DFT results

methyl-functionalized amorphous SiO2 (model of SiOCH) with 2.8 Si-CH3/nm² and 1.4 OH/nm², reaction O-[C3H9Si]* + RuCp2 → O-Ru(C5H5)* + [C3H9Si]C5H5 (RuCp2 = bis(cyclopentadienyl)ruthenium) at a full inhibitor layer of (dimethylamino)trimethylsilane (bound by SiMe3(NMe2) + H* → SiC3H9* + C2H7N; 0.7 per nm²), 1.45 nm² surface unit cell, gas-phase pressure of 10 Pa / transition-state theory on r2SCAN+rVV10 (remark: not checked against measurements; a higher saddle may lie on the way; from a constrained structure, not a true saddle; one patch of a glass that a learned potential made; the slab may have a lower form; with estimated vibrations) / log₁₀ of the net reaction rate per surface site (s⁻¹) at 150 °C, side reactions ignored: -35.6 / log₁₀ of the net reaction rate per surface site (s⁻¹) at 250 °C, side reactions ignored: -28.7 / log₁₀ of the net reaction rate per surface site (s⁻¹) at 350 °C, side reactions ignored: -24.2